At the GGA-PBE level, NaCrO₂ in P6₃mc shows a site magnetic moment (max.) of 2.34 μ_B, a Js of 0.00 T and an energy of the lowest non-ferromagnetic order relative to the ferromagnetic state of -70 meV per magnetic atom.
At the r2SCAN+U+rVV10 level, Rb₄Cr₃Cl₁₀ in I4/mmm (remark: the magnetic order is undecided) shows a site magnetic moment (max.) of 3.64 μ_B, a Js of 0.32 T, a spin polarization ratio at the Fermi energy (absolute value) of 100 % and an energy of the lowest non-ferromagnetic order relative to the ferromagnetic state of 0.0 meV per magnetic atom.